Calculated properties

AgInTe2 in I-42d, on the r2SCAN+rVV10 structure by r2SCAN+rVV10 with independent particles and G0W0's gap (remark: at long wavelengths) → n_max − n_min 0.00912